When a complex of hafnium on the aluminum site and zirconium on the aluminum site (HfAl–ZrAl) in wurtzite aluminum nitride (space group P6₃mc) (charge +1, spin 1/2, about C1 symmetry, nucleus: Al with 4 N at 1.86 to 1.90 Å, 5.4 Å from the atom with the most spin) is calculated with DD-PBE0 on HSE06 geometries, the ²⁷Al quadrupolar coupling constant is -3.59 MHz and the Voronoi atomic spin population ρ is 0.005 electrons.
When the Mg_Mo-N_i pair in Mo (molybdenum) (space group Im3̄m) (108-atom host supercell) is calculated with PBEsol on rescaled r2SCAN geometries (remark: not checked against measurements; the interaction reaches far, so further shells and periodic images may matter), the binding energy of the lowest-energy configuration found (positive = attractive) is 0.603 eV.
We ran r2SCAN+rVV10 on rescaled rev-vdW-DF2 geometries on subsurface interstitial F under the stepped Ir(211) surface (the most weakly bound atom of an adsorbed layer of 9.6 F atoms/nm² (7 per cell), with the others left on the surface, most stable site 2.15 to 4.3 Å deep) (remark: the same calculation in rev-vdW-DF2 missed its lab check on pure metals) and found that its ΔE relative to on-surface F is 6.00 eV.
We ran transition-state theory on rev-vdW-DF2 on r2SCAN+rVV10 geometries on one H2 molecule in amorphous CaMgSi2O6 (remark: not checked against measurements; a learned potential made the glass; uncertain by an order of magnitude or more; a real film may be far more permeable; in some cells a lower path may be missing, or one of the path's saddles is unconfirmed, so the barrier may be too low) and found that its log10 permeability in mol/(m s Pa) at 25 °C (dilute-gas limit, median of 5 cells) is -33.7, its log10 permeability in mol/(m s Pa) at 200 °C (dilute-gas limit, median of 5 cells) is -26.3, its log10 permeability in mol/(m s Pa) at 400 °C (dilute-gas limit, median of 5 cells) is -22.6 and its log10 permeability in mol/(m s Pa) at 900 °C (dilute-gas limit, median of 5 cells) is -18.8.
When wurtzite ZnS doped with 8.33% Ca on the cation sites (stress-free, Zn₄₄Ca₄S₄₈ SQS supercell, one configuration) is calculated with r2SCAN+rVV10 (remark: not checked against measurements), the unit-cell edge length a is 3.856 Å and the c-axis length is 6.249 Å.
We ran r2SCAN on an In atom (bonded to 5 O; 3.68 Å from the defect) at an O vacancy holding one H (charge +1; as H on metal; the missing O was bonded to 1 In and 3 Zn; nearest metals Zn at 1.7 Å, Zn at 2.2 Å, In at 2.2 Å, Zn at 2.5 Å and Zn at 3.2 Å) in non-crystalline In-Zn oxide of metal composition In:Zn = 1:3 (remark: such values missed their lab check, which had only other elements; a learned potential made the glass) and found that its ¹¹⁵In quadrupolar coupling constant C_Q is 271 MHz and its quadrupolar asymmetry parameter ηQ is 0.81.
We ran r2SCAN+rVV10 on the reaction O-H* + O-Ta(NMe2)4* → (O)2Ta(NMe2)3* + HNMe2 (later ligand exchange; following O-H* + Ta(NMe2)5 → O-Ta(NMe2)4* + HNMe2; the grafted Ta is bonded to one O of the surface) on Si(100)-(2×1) fully terminated by H–Si–Si–OH dimers, all oriented the same way along the row (cell area 1.18 nm²) (remark: its k-points omit Γ, so the gap may be too wide; may be largely strain) and found that its post-reaction HOMO level of the slab relative to E_vac (any gaseous by-product removed) is -4.41 eV and its vacuum-referenced LUMO level of the slab after the step and desorption of any gaseous product is -2.88 eV.
When an extra B atom in amorphous Ta4N (relaxed from the largest voids, mean over sites) is calculated with RPBE on r2SCAN geometries (remark: the same calculation in r2SCAN missed its lab check; a learned potential made the glass; single hops understate the barrier to diffusion), the Em of the easiest single hop is 1.62 eV and the E_sol at the saddle point of the easiest hop, referenced to bulk B is 0.45 eV.
When a c-ZrO₂ (111) slab in vacuum (Fm-3m, 5 cation layers) (45 Å² surface cell, 1 HF added to each of the top and bottom faces) is calculated with r2SCAN+rVV10 (remark: not checked against measurements; the film left that phase as it relaxed, and what it became depends on the search), the average bond length in cation layer 1 from the surface (averaged over both surfaces) is 2.136 Å, the average bond length in cation layer 2 from the surface (averaged over both surfaces) is 2.158 Å and the average bond length in cation layer 3 from the surface (averaged over both surfaces) is 2.162 Å.
We ran r2SCAN + one-dimensional multiphonon theory with HSE06 coupling on copper on the silicon site (CuSi) in Si₂N₂O (disilicon dinitride oxide) (space group Cmc2₁) (μ_tot(q = 0) = 3 μB, μ_tot(q = -1) = 2 μB) (remark: from an extrapolated curve; near or past the s-wave limit, so it only shows fast capture; depends on where the coupling is taken; such values missed their lab check badly, and real capture can be far faster) and found that its direct non-radiative multiphonon capture cross-section for holes at 300 K, defect initially in charge state -1 is 1e-12 cm².
When the recoil ejection of MoCl5 from the surface of monolayer of MoS2, then modified (added Cl: 8.6 per nm²) (kick along the outward normal to the group MoCl5 as a whole, which has 1 Mo-S bond to the surface and whose Mo lies 1.66 Å below the highest atom, 1.40 nm² cell at 0 K) is calculated with r2SCAN molecular dynamics (remark: not checked against measurements; the threshold for a recoil of one of its atoms alone could be quite different), the minimum recoil energy for ejection is 1.20 eV and the threshold recoil energy normalized to the frozen-atom removal energy is 0.67.
We ran r2SCAN+rVV10 on single Cs atom on free-standing ML 1T-HfS₂ with a top-bottom S vacancy pair at the shortest possible separation (as adsorbed) (remark: this method missed its lab check) and found that its out-of-plane distance from the center plane of the sheet is 3.57 Å.
When the reaction Cu(P(CH3)3)(Cp)* → Cu(Cp)* + P(CH3)3* on Al-terminated θ-CuAl2(001) precovered with 15.9 Al per nm² (supercell area of 1.83 nm²) is calculated with r2SCAN+rVV10//rev-vdW-DF2 (remark: the same calculation in rev-vdW-DF2 missed its lab check on clean surfaces' barriers; an adsorbed state may be short-lived), the activation energy (Ea) relative to the adsorbed reactant state is 0.54 eV.
We ran HSE06 ΔSCF on r2SCAN+rVV10 geometries on an F atom (bonded to Si; accepting an H bond from N) of intact adsorbed SiF4 on aminated (001)-oriented monoclinic HfO₂ with surface densities of 3.8 nm⁻² for bridging NH₂ and 3.8 nm⁻² for bridging OH (areal coverage of 0.95 per square nanometer) (remark: not checked against measurements; the surface is metastable, as it has a lower form) and found that its F 1s BE shift (reference: F attached to Si in SiF₄ vapor) is -3.78 eV.
When Zr on Mg's site in MgAl2O4 spinel (space group Fd-3m) is calculated with r2SCAN, the minimum Zr–O interatomic distance in charge state +1 is 2.03 Å, the off-center distance of the Zr dopant, charge state +1 is 0.05 Å, the minimum Zr–O interatomic distance in charge state 0 is 2.06 Å and the off-center distance of the Zr dopant, charge state 0 is 0.17 Å.
When Hf on Y's site next to N on O's site in cubic Y2O3 (space group Ia-3) (charge 0, C1 symmetry, local vibrational mode: the only one) is calculated with PBEsol at r2SCAN's lattice (remark: its lab check passed, but had no case like this), the harmonic vibrational frequency is 683 1/cm.